Simulation summary

magnesium film strained to the in-plane lattice constant of bare cubic TaN(100), 3 ML by r2SCAN+rVV10 (remark: includes a change of the substrate itself; a soft, vacancy-free slab, unlike the real crystal) → nearest-neighbor distance from the first layer to substrate N 2.43 angstrom